tetragonal SnSi$_2$ (tin silicide) (space group I$\bar{4}$m2), at a pressure of 2 GPa by PBEsol (remark: doubtful: the gap is so narrow that the bands may be crossed or inverted) -> calculated lowest direct band-gap energy E$_{dir}$ 0.211 eV
LiInTe2 (space group P-3m1), -1.5% uniaxial strain along [11-20] by r2SCAN -> average volume per atom 27.2 A^3/atom
orthorhombic intermetallic WCoRu (space group Imm2) by PET-OMat-S (machine-learned potential) -> K$_0$ 253 GPa
cubic Ti$_6$Ga$_2$BC (space group Fm$\bar{3}$m) by rVV10 -> average volume per atom 15.0 A^3/atom
tetragonal intermetallic W$_4$Ag (space group I4/mmm) by PBEsol -> intrinsic resistivity at 300 K 90.8 μΩ cm
tetragonal intermetallic TaAu$_2$ (space group I4/mmm) by optB88-vdW (remark: without LO-TO splitting) -> top zone-centre optical mode 145 cm⁻¹
trigonal La$_2$CF$_2$ (space group P$\bar{3}$m1) by HSE06 -> formation energy per atom -2.46 eV atom⁻¹
tetragonal Cs$_2$Na$_2$STe (space group P4mm) by PET-OMat-S (machine-learned potential) -> average volume per atom 36.3 A^3/atom